Simulation summary

C10H18Cu3N4O16P4 (#2) / r²SCAN+rVV10 / electron mass (along b): 4.5 m_e
Cu3PdBr8 (#12) / r²SCAN+rVV10 / electron mass (along b): 2.8 m_e / electron mass (along c): 6.4 m_e
SrCaLaSbO6 (#7) / r²SCAN / electron mass (along b): 0.63 m_e / electron mass (at 5° from a): 0.71 m_e / electron mass (at 5° from the normal to the ab plane): 0.72 m_e
RbGdMgTe3 (Cmcm) / r²SCAN+rVV10 / electron mass (along c): 14 m_e / electron mass (along a): 24 m_e
InAl3(BO3)4 (#155) / r²SCAN / electron mass (in the ab plane): 0.57 m_e / electron mass (along c): 0.65 m_e
C16H19ClO2S (#2) / r²SCAN+rVV10 / electron mass (along a): 0.92 m_e / electron mass (at 11° from [01−1]): 18 m_e
Li2ErYSe4 (#10) / r²SCAN / electron mass (at 7° from c): 0.43 m_e / electron mass (along b): 0.45 m_e / electron mass (at 7° from the normal to the bc plane): 0.59 m_e
GdHoCu2O4 (P-3m1) / r²SCAN / electron mass (in the ab plane): 0.87 m_e / electron mass (along c): 3.3 m_e
Ag2Mn3Br8 (R-3m) / r²SCAN+U+rVV10 / electron mass (in the ab plane): 0.31 m_e / electron mass (along c): 0.30 m_e
NiPdF5 (#2) / r²SCAN+U / electron mass (at 8° from [11−1]): 3.9 m_e / electron mass (at 4° from [101]): 4.4 m_e / electron mass (at 12° from [1−10]): 15 m_e
Ca3CuRhO6 (C2/c) / r²SCAN / electron mass (at 36° from the normal to the bc plane): 5.6 m_e / electron mass (along b): 10 m_e / electron mass (at 36° from c): 12 m_e
BaSr2In2O6 (#107) / r²SCAN / electron mass (in the ab plane): 0.29 m_e / electron mass (along c): 0.68 m_e